Computed values

| crystal | space group | case | theory | near-Fermi-level density of states (DOS, window half-width ≈ 0.2 eV) [states/eV per atom] |
|---|---|---|---|---|
| NbIrSi(001) | Pnma | 10.9-Å-thick slab | GGA-PBEsol | 0.701 |
| NiCu2Al | R-3m | (11-20) surface, 3.9 Å film | GGA-PBEsol | 0.889 |